## orthorhombic CuRh$_{2}$Y$_{2}$ (Immm)
r2SCAN meta-GGA results
absorption of a small sphere in water (400 to 700 nm): 14 μm²/μm³
absorption of a small sphere in water (700 to 1350 nm): 6.2 μm²/μm³

## monoclinic S$_{6}$SbTi$_{2}$ (C2/m)
r2SCAN+rVV10 results
absorption of a small sphere in water (400 to 700 nm): 12 μm²/μm³
absorption of a small sphere in water (700 to 1350 nm): 5.3 μm²/μm³

## Sr2IrZn (Amm2)
r2SCAN meta-GGA results
absorption of a small sphere in water (400 to 700 nm): 20 μm²/μm³
absorption of a small sphere in water (700 to 1350 nm): 7.1 μm²/μm³

## tetragonal PoSe$_{5}$Tl$_{4}$ (I4/m)
r2SCAN+rVV10 results
absorption of a small sphere in water (400 to 700 nm): 17 μm²/μm³
absorption of a small sphere in water (700 to 1350 nm): 3.4 μm²/μm³

## AgIn (Pmmn)
r2SCAN meta-GGA results
absorption of a small sphere in water (400 to 700 nm): 7.3 μm²/μm³
absorption of a small sphere in water (700 to 1350 nm): 2.3 μm²/μm³

## tetragonal Si$_{4}$W$_{3}$ (I4/mmm)
r2SCAN meta-GGA results
absorption of a small sphere in water (400 to 700 nm): 8.6 μm²/μm³
absorption of a small sphere in water (700 to 1350 nm): 3.3 μm²/μm³

## cubic AlCoNiV (F-43m)
r2SCAN meta-GGA results
absorption of a small sphere in water (400 to 700 nm): 8.4 μm²/μm³
absorption of a small sphere in water (700 to 1350 nm): 3.0 μm²/μm³

## Ti7TaN8 (Fm-3m)
r2SCAN meta-GGA results
absorption of a small sphere in water (400 to 700 nm): 50 μm²/μm³
absorption of a small sphere in water (700 to 1350 nm): 1.1 μm²/μm³

## HfCo2Ga3 (P6/mmm)
r2SCAN meta-GGA results
absorption of a small sphere in water (400 to 700 nm): 14 μm²/μm³
absorption of a small sphere in water (700 to 1350 nm): 5.0 μm²/μm³

## hexagonal LaRu (P6$_{3}$/mmc)
r2SCAN meta-GGA results
absorption of a small sphere in water (400 to 700 nm): 11 μm²/μm³
absorption of a small sphere in water (700 to 1350 nm): 3.8 μm²/μm³

## hexagonal AcGaPd (P-6m2)
r2SCAN meta-GGA results
absorption of a small sphere in water (400 to 700 nm): 31 μm²/μm³
absorption of a small sphere in water (700 to 1350 nm): 4.6 μm²/μm³

## ScPt3Al2 (P63/mmc)
r2SCAN meta-GGA results
absorption of a small sphere in water (400 to 700 nm): 16 μm²/μm³
absorption of a small sphere in water (700 to 1350 nm): 6.4 μm²/μm³

## orthorhombic BiCaIn (Pnma)
r2SCAN+rVV10 results
absorption of a small sphere in water (400 to 700 nm): 13 μm²/μm³
absorption of a small sphere in water (700 to 1350 nm): 4.2 μm²/μm³

## tetragonal Ag$_{4}$CuLa$_{5}$ (P4/mmm)
r2SCAN meta-GGA results
absorption of a small sphere in water (400 to 700 nm): 26 μm²/μm³
absorption of a small sphere in water (700 to 1350 nm): 7.6 μm²/μm³

## tetragonal B$_{4}$Co$_{4}$Mg (P4$_{2}$/nmc)
r2SCAN meta-GGA results
absorption of a small sphere in water (400 to 700 nm): 15 μm²/μm³
absorption of a small sphere in water (700 to 1350 nm): 4.2 μm²/μm³

## monoclinic B$_{3}$Pt$_{4}$ (C2/c)
r2SCAN meta-GGA results
absorption of a small sphere in water (400 to 700 nm): 15 μm²/μm³
absorption of a small sphere in water (700 to 1350 nm): 4.5 μm²/μm³